Computed values

| Compound | Symmetry | System | Method | Remark | E_surf [J/m2] |
|---|---|---|---|---|---|
| (010)-oriented Fr₂Zn₂Te₃ surface | C2/m, #12 | 8.9 Å thick | DFT-HSE06 | doubtful: the cells may differ in a second way, such as a distortion that only some of them made, so their differences needn't come from the stated change | 0.10 |
| Mn2As2O7 | C2/m | (110) surface, 15.7 Å film | MACE-MPA-0 (machine-learned potential) | not the ground state | 0.42 |